DFT results

crystal	space group	measured	functional	remark	bulk modulus K [GPa]
Cd2HfZn3	P4/mmm	-	hybrid DFT (HSE06)	-	75
Pb7STe6	R-3m	-	PET-OMAD-S (machine-learned potential)	-	43
Ca2HgO3	R-3m	-	DFT-PBEsol	-	90
SrYAl4	I-4m2	-	SevenNet-0 (machine-learned potential)	-	51
ordered Ba0.5Ca0.5NiSi	P4mm	-	DFT (r2SCAN)	-	29
Mg4Hg3O7	I4/mmm	-	DFT-PBEsol	-	120
La2PdCu	P4/mmm	-	DFT-PBEsol	-	66
ordered In0.2Al0.8As0.6Sb0.4	Imm2	-	PET-OMAD-S (machine-learned potential)	-	56
AuAg2Zn	P4/mmm	-	DFT-PBEsol	-	131
LaAgF4	P4/mmm	-	DFT-PBEsol	-	75
In3Al2NP4	Imm2	-	GFN1-xTB (tight binding)	-	68
Li3VTe4	P-43m	-	HISS	-	8
Sc3Ni2Cd	P4/mmm	-	DFT-PBEsol	-	97
Ba4SbTe2Br	I4/mmm	-	DFT-PBEsol	-	29
Zr2MoMg	P4/mmm	-	SevenNet-l3i5 (machine-learned potential)	doubtful: it relaxed to a cell whose proportions differ from the given one's by over 8%	79
MnCo	P-6m2	-	PET-OMAD-S (machine-learned potential)	-	292
TiNiCuSi2	I-4m2	-	DFT-PBEsol	-	170
CuAg2C3N3S3	Cm	-	HSE03	-	29
In2GaAsBi2	I-4m2	-	DFT-PBEsol	-	43
KNa2P	Pmmn	-	DFT-PBEsol	-	17
Sr2MgZn	P4/mmm	-	HISS	-	21
Ca2ScBiO6	R-3	-	DFT (r2SCAN)	-	130
CaHfPt2Al	I-4m2	-	DFT-PBEsol	-	115
CaCd2C3N6	C2/m	-	DFT-PBEsol	doubtful: it relaxed to a cell whose proportions differ from the given one's by over 8%	89
Ge3C	P3m1	-	DFT-PBEsol	-	93
Au2CuSbS4	I-42m	-	DFT-PBEsol	-	78
LiCu3TiSe4	P-43m	-	WC	-	52
PtPdCd	C2/m	-	DFT-PBEsol	-	178
rock-salt PbSe	Fm-3m	bulk modulus 50 GPa	DFT-PBEsol	-	54
Bi4P2Se3	P-3m1	-	PET-MAD-S 1.6+D3(BJ) (machine-learned potential)	-	44
ordered CoSi0.5Ge1.5	Pn-3m	-	DFT (LDA)	-	160
YAl3O6	R-3	-	MACE-MPA-0 (machine-learned potential)	-	174